First-principles data

monoclinic Ag2BiNi2V2O8(AsO4) in C2/c, No. 15 by r2SCAN+U (remark: the magnetic order is undecided) → magnetic moment 0.20 μB per atom
orthorhombic WIrPt intermetallic in Imm2, No. 44 by DFT-r2SCAN → magnetic moment 0.00 μB per atom
triclinic LiMoOCl2F3 in P-1, No. 2 by rev-vdW-DF2 → magnetic moment 0.00 μB per atom
cubic Sr2N (strontium subnitride) in Fd-3m, No. 227 by optB86b-vdW → magnetic moment 0.00 μB per atom
tetragonal Ti4VCN4 in I4/mmm, No. 139 by DFT-r2SCAN → magnetic moment 0.00 μB per atom
cubic barium tantalum oxide (BaTaO3) in Pm-3m, No. 221 by r2SCAN+rVV10 → magnetic moment 0.00 μB per atom
triclinic ordered Cd0.25Zn0.75Sb2O4 in P1, No. 1 by r2SCAN+rVV10 → magnetic moment 0.00 μB per atom
dolomite-type BaSn(BO3)2 by DFT-HSE06 → magnetic moment 0.00 μB per atom
tetragonal WOCl4 (tungsten oxytetrachloride) in I4, No. 79 by r2SCAN+rVV10 → magnetic moment 0.00 μB per atom
Mo2O3 in R-3c by DFT-HSE06 → magnetic moment 0.00 μB per atom
monoclinic tantalum vanadium molybdenum silicide (TaVMoSi6) in P2, No. 3 by DFT-r2SCAN → magnetic moment 0.00 μB per atom
tetragonal Na4Li2GeSbS2 in I4/mmm, No. 139 by vdW-DF3-opt2 → magnetic moment 0.00 μB per atom
YGeTe3 in R-3 by DFT-r2SCAN → magnetic moment 0.00 μB per atom
LuYN2 in R-3m by DFT-r2SCAN → magnetic moment 0.00 μB per atom
rhombohedral Cs2LiPd3RhTe6 in R-3m, No. 166 by r2SCAN+rVV10 → magnetic moment 0.00 μB per atom
orthorhombic lithium barium nitride (LiBaN) in Pca21, No. 29 by r2SCAN+rVV10 → magnetic moment 0.00 μB per atom
In2GaAlTe4 in P3m1 by DFT-r2SCAN → magnetic moment 0.00 μB per atom
phenacite-type germanium nitride by DFT-r2SCAN → magnetic moment 0.00 μB per atom
orthorhombic ZnAlAsTe in Pmn21, No. 31 by DFT-r2SCAN → magnetic moment 0.00 μB per atom
monoclinic rubidium sodium bismuth fluoride (Rb2NaBiF6) in C2/m, No. 12 by DFT-r2SCAN → magnetic moment 0.00 μB per atom
CaIrAl4As2 in R-3m by DFT-r2SCAN → magnetic moment 0.00 μB per atom
triclinic Ba2Ti2NF9 in P-1, No. 2 by r2SCANh → magnetic moment 0.00 μB per atom
beta-cadmium diphosphide by DFT-r2SCAN → magnetic moment 0.00 μB per atom
orthorhombic zirconium tungsten nitride (ZrW2N4) in Pmc21, No. 26 by DFT-r2SCAN → magnetic moment 0.00 μB per atom